Calculated properties

Crystal; Symmetry; Case; Theory; Total carbon spin population [electrons]; Total gallium spin population [electrons]; Total silicon spin population [electrons]
3C-SiC; F-43m; Ga on Si's site, 3C polytype, charge 0, spin 1/2, about C3v symmetry; r2SCAN on HSE06 geometries; 0.94; 0.03; 0.04